Calculated properties

formula & symmetry & system & method & remark & formation energy [eV] \\
\hline
monoclinic MgSnO$_2$ & No. 6 & Sn$_\text{i}$ (q = 0) defect, 24-atom cell, from the pure elements & SevenNet-l3i5 (machine-learned potential) & doubtful: it includes the strain energy of another functional's geometry & 1.49 \\
trigonal Ag$_3$In & No. 164 & Ag$_\text{In}$ (q = 0) defect, 36-atom cell, Ag-rich & DFT (r2SCAN) & - & -0.07 \\
Ti2SiGe & Pmmm & neutral Si vacancy, 32-atom cell, from the pure elements & PET-MAD-S 1.6 (machine-learned potential) & - & 1.34 \\
trigonal SnSi$_5$C$_6$ & No. 156 & V$_\text{Si}$ (q = 0) defect (site 5 of 5), 36-atom cell, from the pure elements & vdW-DF & doubtful: it includes the strain energy of another functional's geometry & 6.92 \\
rhombohedral KLaCl$_4$ & No. 166 & V$_\text{Cl}$ (q = 0) defect (4-fold site), 24-atom cell, from the pure elements & MACE-MPA-0+D3(BJ) (machine-learned potential) & - & 3.78 \\
RuNiAl2 & P4/mmm & neutral Ni-on-Al antisite, 32-atom cell, from the pure elements & MACE-MPA-0 (machine-learned potential) & - & 1.77 \\
Hf4ZrCN4 & Cm & neutral N vacancy (site 1 of 4), 30-atom cell, from the pure elements & PET-OMat-S (machine-learned potential) & - & 3.42 \\
triclinic In$_6$Se$_5$S & No. 1 & V$_\text{In}$ (q = 0) defect (site 2 of 6), 36-atom cell, from the pure elements & PBE+D3(BJ) & - & 2.36 \\
InGa2Al3N6 & Pm & neutral Ga interstitial, 24-atom cell, from the pure elements & DFT (PBEsol) & - & 7.71 \\
W3MoS8 & P-6m2 & neutral S vacancy (site 2 of 4), 48-atom cell, from the pure elements & PET-MAD-S 1.6 (machine-learned potential) & doubtful: it includes the strain energy of another functional's geometry & 3.43 \\
Ge2SSe & Pmn21 & neutral Ge-on-Se antisite, 32-atom cell, from the pure elements & DFT (LDA) & doubtful: it includes the strain energy of another functional's geometry & 2.01 \\
tetragonal Ge$_2$SiC & No. 115 & V$_\text{Ge}$ (q = 0) defect, 32-atom cell, from the pure elements & DFT (r2SCAN) & - & 1.79 \\
monoclinic SnGe$_3$Se$_4$ & No. 6 & V$_\text{Se}$ (q = 0) defect (site 4 of 4), 32-atom cell, from the pure elements & vdW-DF-C09 & doubtful: it includes the strain energy of another functional's geometry & 2.43 \\
tetragonal niobium phosphide & No. 109 & V$_\text{Nb}$ (q = 0) defect, 36-atom cell, P-rich & DFT (PBEsol) & - & 2.61 \\
monoclinic ScInNb$_2$O$_8$ & No. 3 & F$_\text{i}$ (q = 0) defect, 24-atom cell, from the pure elements & DFT (PBE) & doubtful: it includes the strain energy of another functional's geometry & 0.84 \\
hexagonal W$_2$MoC$_3$ & No. 187 & W$_\text{Mo}$ (q = 0) defect, 24-atom cell, from the pure elements & DFT (PBE) & - & -0.03 \\
hexagonal Ge$_3$Si$_3$N$_8$ & No. 174 & Ge$_\text{Si}$ (q = 0) defect, 28-atom cell, from the pure elements & DFT (PBEsol) & - & 2.52 \\
Ta4NbC5 & R-3m & neutral C vacancy (site 1 of 3), 40-atom cell, from the pure elements & PET-OMAD-S (machine-learned potential) & - & 0.21 \\
L12 Pd$_3$Pt & No. 221 & Pt$_\text{Pd}$ (q = 0) defect, 32-atom cell, Pd-rich & DFT (PBEsol) & - & 0.03 \\
trigonal Ge$_3$Si$_2$C$_3$ & No. 156 & O$_\text{i}$ (q = 0) defect, 32-atom cell, from the pure elements & PBE+D3(BJ) & doubtful: it includes the strain energy of another functional's geometry & -1.31 \\
KSb2 & Fd-3m & neutral K vacancy, 24-atom cell, K-rich & DFT (LDA) & doubtful: it includes the strain energy of another functional's geometry & 2.17 \\
cubic NaAu$_2$ & No. 227 & V$_\text{Au}$ (q = 0) defect, 24-atom cell, Na-rich & DFT (PBE) & - & 0.38 \\
orthorhombic MgZn$_2$O$_3$ & No. 36 & Zn$_\text{Mg}$ (q = 0) defect, 24-atom cell, from the pure elements & r2SCAN+D4 & doubtful: it includes the strain energy of another functional's geometry & 2.60 \\
GeSi2C2Sn & P3m1 & neutral O interstitial, 24-atom cell, from the pure elements & SevenNet-l3i5 (machine-learned potential) & - & -1.72 \\
Al$_2$GaInO$_6$ & R3 & neutral Li interstitial defect (Li$_{i}$), 40-atom cell, from the pure elements & PET-OMat-S (machine-learned potential) & - & 0.24 \\
Hf2Sn2S7Se & Cm & neutral Se-on-S antisite (site 1 of 5), 24-atom cell, from the pure elements & DFT (PBEsol) & - & 0.39 \\
trigonal Al$_3$PAsSb & No. 156 & V$_\text{As}$ (q = 0) defect, 24-atom cell, from the pure elements & MACE-MPA-0 (machine-learned potential) & - & 3.28 \\
Sn2GeSiO8 & C2 & neutral Ge-on-Sn antisite, 24-atom cell, from the pure elements & RPBE & doubtful: it includes the strain energy of another functional's geometry & -1.02 \\
monoclinic Cd$_2$AsP$_3$ & No. 5 & V$_\text{P}$ (q = 0) defect (next to 2 P), 24-atom cell, from the pure elements & DFT (r2SCAN) & - & 2.22 \\
cubic lutetium dihydride & - & C$_\text{i}$ (q = 0) defect, 24-atom cell, H-rich & DFT (r2SCAN) & - & 1.39 \\
trigonal In$_3$GaN$_4$ & No. 156 & V$_\text{In}$ (q = 0) defect (site 1 of 6), 48-atom cell, from the pure elements & DFT (PBE) & doubtful: it includes the strain energy of another functional's geometry & 5.65 \\
tetragonal zirconium nitride & No. 139 & H$_\text{i}$ (q = 0) defect, under +3% of biaxial strain in the (001) plane, 32-atom cell, Zr-rich & DFT (PBE) & - & 1.23 \\